First-principles data

[r²SCAN+U] VO (vanadium monoxide) (space group No. 63): free path beyond which half of the heat is carried at 300 K by the Boltzmann equation in r2SCAN+U = 51.2 nm, share of the heat-carrying phonons' scattering that is by four-phonon collisions at 300 K by the Boltzmann equation in r2SCAN+U = 4.1 %